Simulation summary

When Cl8 Cu2 K2 Pd1 [C2/m, monoclinic] is calculated with PBEsol, the max. atomic spin moment ms is 0.473 μ_B. We ran PBEsol on F2 H2 O1 V2 [C2/c, monoclinic] (+3.6% shear deformation between [010] and [001]) and found that its max. atomic spin moment ms is 1.483 μ_B, its strain energy per atom is 2.500 meV/atom and its stress in shear is 2.082 GPa. When Ba3 Hf1 Mn2 O9 [P-3m1, trigonal] (+1.5% shear deformation between [0001] and [11-20]) is calculated with r2SCAN, the max. atomic spin moment ms is 2.762 μ_B, the strain energy per atom is 1.005 meV/atom and the stress in shear is 1.665 GPa. When U3O8 [P-31m] (+5.4% shear strain between [1-100] and [11-20]) is calculated with PBEsol, the max. atomic spin moment ms is 0.744 μ_B, the strain energy per atom is 8.959 meV/atom and the stress in shear is 4.031 GPa.